crystal  space group  case  method  E_vac − E_F [eV]
monoclinic WTa10  C2/m, no. 12  (001) facet, 12.3-Å-thick slab  DFT-PBEsol  4.00
hexagonal Sc2AsTe  P63/mmc, no. 194  (11-20) facet, 3.9-Å-thick slab  DFT-PBEsol  4.22